Simulation summary

crystal & symmetry & system & theory & remark & ΔE_sub [eV] \\
\hline
ZrTi4Pt3Si8 & Pm & Pd substituting for Pt (site 2 of 3), 1 in 6 & r2SCAN+rVV10 & - & 0.19 \\
chalcopyrite AgAlSe2 & I-42d & Pb substituting for Al, 1 in 10 & DFT-HSE06 & doubtful: it includes the strain energy of another functional's geometry & 2.50 \\
TiNi2ZnAl4 & I4/mmm & Sc atom occupying a Ti lattice site, 1 in 4 & DFT (LDA) & doubtful: it includes the strain energy of another functional's geometry & 0.15 \\
K3NaCu2P2 & Pm & Rb atom occupying a K lattice site (site 2 of 3), 1 in 12 & AM05 & doubtful: it includes the strain energy of another functional's geometry & 0.16 \\
m-zirconia & - & In atom occupying a Zr lattice site, 1 in 16 & DFT (LDA) & doubtful: it includes the strain energy of another functional's geometry & 8.30 \\
Y3AlN & Pm-3m & In atom occupying an Al lattice site, 1 in 8 & DFT-PBEsol & - & -0.55 \\
Hf4TaSe10 & P-1 & La substituting for Hf (site 1 of 2), 1 in 8 & SCAN+rVV10 & doubtful: it includes the strain energy of another functional's geometry & -0.34 \\
WTiC2 & P31m & Nb atom occupying a Ti lattice site (3-fold site), 1 in 9 & BEEF-vdW & doubtful: it includes the strain energy of another functional's geometry & -0.09 \\
Y3AlO6 & Cmc2_1 & Cd atom occupying an Al lattice site, 1 in 4 & DFT-HSE06 & - & 7.68 \\
Pd3Bi & Pmma & Mg atom occupying a Bi lattice site (site 2 of 2), 1 in 8 & r2SCAN+D3(BJ) & - & -0.93 \\
Cu2ZnSiS4 & Pmn21 & Ti substituting for Si, 1 in 4 & r2SCAN+D3(BJ) & doubtful: it includes the strain energy of another functional's geometry & -1.65 \\
La2MnIr3 & R-3m & Ru atom occupying an Ir lattice site, 1 in 12 & MACE-MPA-0 (machine-learned potential) & - & 0.90 \\
6R-tantalum disulfide & - & Ge atom occupying a S lattice site (site 3 of 4), 1 in 16 & HSE06+D3(BJ) & - & 3.40 \\
ZnIn6GeN8 & Pm & Cd substituting for In (site 6 of 6), 1 in 12 & DFT-PBEsol & doubtful: it includes the strain energy of another functional's geometry & 1.99 \\
chalcopyrite copper gallium sulfide & I-42d & Re atom occupying a Ga lattice site, 1 in 8 & DFT-PBEsol & doubtful: two programs disagree under PBEsol & 3.13 \\
La3Co2Sn7 & P2/m & Ni atom occupying a Co lattice site, 1 in 4 & optPBE-vdW & - & -0.41 \\
alpha-copper(II) orthovanadate & - & Te atom occupying a vanadium lattice site, 1 in 4 & r2SCAN+rVV10 & - & 6.44 \\
Sc8Se3S4 & C2/m & N substituting for S (site 3 of 3), 1 in 8 & DFT-HSE06 & - & 0.83 \\
HfCoAl & P31m & Zn atom occupying a Co lattice site (9-fold site), 1 in 9 & DFT-HSE06 & doubtful: it includes the strain energy of another functional's geometry & -0.15 \\
AuCuInSn3 & P3m1 & Bi atom occupying a Sn lattice site (site 4 of 6), 1 in 18 & DFT-HSE06 & - & 0.16 \\
Ti3Nb2Ge3 & P6_3/mcm & Ta atom occupying a Ti lattice site, 1 in 12 & DFT-PBEsol & - & 0.74 \\
Ga3Al5As7Sb & Cm & Sn substituting for Ga (site 2 of 3), 1 in 6 & DFT-PBEsol & doubtful & 1.25 \\
KInO2 & R-3m & Al atom occupying an In lattice site, 1 in 7 & DFT-r2SCAN & - & -2.59 \\
Ni3CuAl4 & Im-3m & Zn atom occupying an Al lattice site, 1 in 16 & DFT-PBEsol & - & 0.66 \\
1T-titanium disulfide & - & Li atom occupying a Ti lattice site, 1 in 9 & PET-OMat-S (machine-learned potential) & doubtful: it includes the strain energy of another functional's geometry & 4.08 \\
MnZn2WO6 & R3 & Bi substituting for Mn, 1 in 4 & DFT-r2SCAN & not the ground state & 3.66 \\
Mg3N2 & Ia-3 & Na substituting for Mg, 1 in 24 & r2SCAN+rVV10 & - & 3.37 \\
β-silicon nitride & P6_3/m & Rh atom occupying a Si lattice site, 1 in 18 & DFT-r2SCAN & - & 7.43 \\
Cr3Si-type Nb3Si & - & Pt atom occupying a Si lattice site, 1 in 8 & MACE-MPA-0 (machine-learned potential) & - & -0.13 \\
HfTi4N4 & I4/m & Bi substituting for Ti, 1 in 16 & r2SCAN+SOC & doubtful: it includes the strain energy of another functional's geometry & 8.49 \\
Ag4Cu3Al & R3m & In atom occupying an Ag lattice site (site 1 of 4), 1 in 16 & r2SCAN+SOC & doubtful: it includes the strain energy of another functional's geometry & -0.24 \\
La3ScO & R-3m & S atom occupying an O lattice site, 1 in 7 & DFT-PBEsol & - & 2.68 \\